[r²SCAN] Ba4O16PdSn11 in Pm, monoclinic: largest atomic moment = 0.96 μB, magnetisation = 0.00 T, lead of parallel spins over the best other order = -18 meV per magnetic atom
[the study of adsorption in HSE06 (starting from r2SCAN+rVV10's structures)] OsSSb in P2_1/c, monoclinic, (010) surface: adsorption energy of CO by HSE06 = -2.33 eV
[HSE] HfMgO3 in R-3, rhombohedral: formation energy = -3.2 eV/atom
[r2SCAN+rVV10] Ba2Li3MgSb4 in P-4m2, tetragonal: volume = 28 Å³/atom
[r²SCAN] ErFe3Co2 in P6/mmm: formation energy = -0.1 eV/atom
[G₀W₀@r2SCAN] cubic spinel Ga2O4Zn: calculated band gap by G0W0 = 4.98 eV
[DD-r2SCANH with spin-orbit coupling] F3RbSn in R-3, rhombohedral: calculated band gap = 6.8 eV
[r2SCAN+rVV10] CdGe2P4Zn in I-4, tetragonal, (110) surface: surface energy = 0.9 J/m2
[GGA-PBEsol] AlMgSc3 in Cmcm, orthorhombic: formation energy = -0.2 eV/atom
[r²SCAN] NbP18Sb18Sc35 in P3m1, trigonal: bulk modulus = 86 GPa
[r²SCAN] SrHf7O15 in P-1: calculated band gap = 4.8 eV
[r²SCAN] Hf3Lu4O12 in P-1, triclinic, neutral O monovacancy: change of the net moment by a vacancy = 0.00 μB